Calculated properties

Q: What does r²SCAN on r²SCAN+rVV10 geometries give for the reaction Si-O + H2S → Si-SH + H-O of one molecule with one Si-O bond in amorphous SiOCN with 11% H (modelled as Si40O40N18C10H14) (at one 1.61 Å bond picked as typical, with the attacked Si bonded to 2 O, 1 N and 1 C, and the leaving O to 2 Si at an angle of 152° to the bond) (remark: not checked against measurements; the glass is a bond-switching model)?
A: The energy of the molecular precursor state relative to the gas-phase molecule plus the empty glass is 0.80 eV.

Task: estimate the RPBE//r²SCAN+rVV10 result for the etch step *TiF2 + HF(g) → *TiF2-F + H (on 1 F) (HF splitting its H-F bond; once the site has reacted with 2 HF) on bare anatase TiO2(001) surface (1.28 nm² surface cell) (remark: not checked against measurements; the surface is metastable, as it has a lower form).
Answer: adsorption energy of the reactant in the initial state, negative when bound -0.27 eV